Calculated properties

La<sub>2</sub>Y<sub>3</sub>LuO<sub>9</sub> [P3m1] (-0.8% biaxial strain in the (10-10) plane) was studied in optPBE-vdW, where its theoretical band gap equals 4.03 eV.
TiSnPtTe6 [Cm] was studied in LDA, where its theoretical band gap equals 0.00 eV.
Mg<sub>2</sub>GeSn<sub>3</sub>O<sub>6</sub> [Cm] was studied in HSE06, where its theoretical band gap equals 2.10 eV.
Li2TiF6 [P42/mnm] was studied in HSE12, where its theoretical band gap equals 7.35 eV.